DFT results

| Crystal | Method | Formation energy relative to the binaries [meV atom⁻¹] |
|---|---|---|
| wurtzite (2H) BP layer 20 µm thick with a dopant density of 4 × 10^15 cm^-3 | PBEsol | 7.2 |
| layer of sphalerite-structure B₂AsP 20 micrometres thick containing 4 × 10¹⁵ dopants per cubic centimetre | PBEsol | 15.0 |